PdMnSr2O6 [R-3, #148]
functional: r2SCAN+U
width of the fully spin-polarized energy window below the VBM: 0.04 eV
E_CBM(opposite spin) − E_CBM: 0.57 eV

Y2IrCu3Ga4 [P-4m2]
functional: r2SCAN meta-GGA
orbital-resolved DOS at EF for Y 4d (eV⁻¹ per Y atom): 0.76
orbital-resolved DOS at EF for Ir 5d (eV⁻¹ per Ir atom): 0.76
orbital-resolved DOS at EF for Cu 3d (eV⁻¹ per Cu atom): 0.13
orbital-resolved DOS at EF for Ga 4s (eV⁻¹ per Ga atom): 0.032
orbital-resolved DOS at EF for Ga 4p (eV⁻¹ per Ga atom): 0.36

Ag2La [P6/mmm, #191]
functional: r2SCAN meta-GGA
modulus of rigidity: 16.1 GPa
E-modulus: 44.2 GPa
transverse contraction ratio: 0.38
ρ: 7.93 g/cc
B: 52.0 GPa
universal elastic anisotropy index: 0.70

SnIn7Sr2 [P-4m2, #115], tin-119 Mössbauer spectra
functional: r2SCAN meta-GGA
isomer shift at Sn nuclei (CaSnO3 or SnO2 standard): 2.44 mm/s
quadrupolar splitting for Sn: 0.98 mm/s
Vzz(Sn): -11.8 ×10²¹ V/m²
electric field gradient asymmetry η at the tin nucleus: 0.00

TiPtAl [P63/mmc]
functional: r2SCAN meta-GGA
Ti 3d electron count per atom (filled states): 2.8
centroid of the occupied Ti 3d PDOS (EF = 0): -2.05 eV
Pt 5d electron count per atom (filled states): 9.0
centroid of the occupied Pt 5d PDOS (EF = 0): -4.26 eV
Al 3p electron count per atom (filled states): 2.5
centroid of the occupied Al 3p PDOS (EF = 0): -3.61 eV

La2Zn4Ga3Si [P-4m2]
functional: r2SCAN meta-GGA
V/N: 19.3 Å³ per atom

GaBa5Br5 [C2/m, #12]
functional: r2SCAN+rVV10
CIE 1976 lightness: 48
a* value: 2
CIELAB b* (+ yellow, − blue): 8
chroma (C*ab): 8

CmIr2 [Fd-3m, #227]
functional: r2SCAN meta-GGA
site-projected magnetic moment of curium: 6.87 μ_B
Ir local moment: -0.08 μ_B